First-principles data

[MACE-MPA-0 (machine-learned potential)] K2SrSb2O7 in I4/mmm: bulk modulus = 63 GPa
[vdW-DF2] murdochite-type Mg6MnO8: largest spin moment on one atom = 2.695 μB
[MACE-MPA-0 (machine-learned potential)] HfRh4In2Si in P4/mmm: lowest optical phonon at the zone centre (negative if imaginary) = 70.92 cm⁻¹
[N12] Ni9GaGe2 in I4/mmm, I4/mmm order with 67% unlike pairs: density of states within about 0.4 eV of the Fermi level = 0.941 states/eV per atom, spin polarisation near the Fermi level = -4.98 %, largest spin moment on one atom = 0.053 μB
[PBEsol+DMFT] BaCaMn4P4 in Pm: calculated band gap = 0.00 eV
[PET-OMat-S (machine-learned potential)] CoNi2In3 in P-3m1: elastic constant C44 = 29.70 GPa, Poisson's ratio (Hill average) = 0.359, longitudinal speed of sound in a polycrystal = 4.152 km/s, transverse speed of sound in a polycrystal = 1.946 km/s, elastic Debye temperature = 261.4 K
[HSEsol] Ta7NbC4 in Pm: calculated band gap = 0.00 eV
[RS-DDH] C4H6Cl10Ge4 in P-1: calculated band gap = 6.95 eV
[optB88-vdW] Zn2Cd4Se3Te3 in Cm (remark: doubtful: it includes the strain energy of another functional's geometry): energy of formation = -0.49 eV per atom
[PBEsol] La4In3 in R-3: lowest optical phonon at the zone centre (negative if imaginary) = -59.11 cm⁻¹
[SCAN+rVV10] CoRuCuAl2 in P4mm, +5.4% shear strain between [001] and [100]: calculated band gap = 0.00 eV
[PBEsol] CoRu2Ni2 in I4mm: density = 10.84 g/cm³, mean distance to the nearest neighbour = 2.509 Å, lattice constant a = 2.558 Å, lattice constant c = 17.73 Å, mean distance from the Ru site to its 12 nearest neighbours = 2.550 Å
[HSE06] TaVO4 in Pmc21: largest spin moment on one atom = 1.643 μB
[MACE-MPA-0 (machine-learned potential)] Rb2TiWN4 in I-4: volume = 19.1 Å³ per atom
[HSE06] Ge2TeS3 in C2: lattice constant a = 10.76 Å, lattice constant b = 5.787 Å, lattice constant c = 6.161 Å, density = 3.689 g/cm³, mean distance to the nearest neighbour = 2.287 Å, β of the conventional cell = 120.0 °
[PBEsol] Ag3LaGa2O6 in C2/m, -1% uniaxial strain along [100]: energy relative to the unstrained cell = 0.605 meV/atom, uniaxial stress, positive in tension = -1.401 GPa
[PET-OMat-S (machine-learned potential)] Ru2CoNiAl4 in P4mm: elastic constant C44 = 114.2 GPa, Poisson's ratio (Hill average) = 0.270, longitudinal speed of sound in a polycrystal = 6.602 km/s, transverse speed of sound in a polycrystal = 3.706 km/s, elastic Debye temperature = 525.5 K
[r²SCAN] Mg3Hg3S2Te4 in P3m1: volume = 31.0 Å³ per atom
[PBEsol] Mg2HgS2Te in Imm2, on the lattice of Cd2HgS2Te: elastic Debye temperature = 212.3 K
[PBEsol+DMFT] TlInCuCl2Br2 in Cmcm: largest lasting moment of a d shell in the paramagnet = 0.001 μB, largest instantaneous moment of a d shell = 0.150 μB, mass enhancement of the quasiparticles = 1.000
[SevenNet-l3i5 (machine-learned potential)] LuCu2O4 in I41/a: volume = 10.7 Å³ per atom
[r²SCAN] Rb2KAg3Sb2 in R-3m, +1% biaxial strain in the (10-10) plane: volume = 33.7 Å³ per atom
[PBEsol] Cs2RbVOF5 in I4mm: largest spin moment on one atom = 0.702 μB
[r²SCAN] V11Fe in Immm: bulk modulus = 203 GPa